Computed values

Task: estimate the r2SCAN on HSE06 geometries result for the Nb–F complex (Nb_Zr–F_O) in monoclinic ZrO2 (charge +1, spin 1/2, on the O site with 3 Zr at a mean 2.09 Å, about C1 symmetry, nucleus: O with 1 Nb at 2.14 Å and 3 Zr at 2.16 to 2.28 Å, 2.14 Å from the atom with the most spin) (remark: in a test radical the isotropic part was over 25% off the all-electron value).
Answer: isotropic ¹⁷O hyperfine coupling a -3.44 MHz and axial ¹⁷O hyperfine coupling b (A∥ = a + 2b) -4.29 MHz

Q: What does r2SCAN on HSE06 geometries give for the Zn–Mg complex (Zn_Al–Mg_Al) in α-Al2O3 (charge 0, spin 1, about C1 symmetry, nucleus: O with 2 Al at 1.84 to 1.93 Å, 1 Mg at 1.99 Å and 1 Zn at 2.24 Å, with the most spin) (remark: in a test radical the isotropic part was over 25% off the all-electron value)?
A: The isotropic ¹⁷O hyperfine coupling a is -33.2 MHz and the axial ¹⁷O hyperfine coupling b (A∥ = a + 2b) is -43.4 MHz.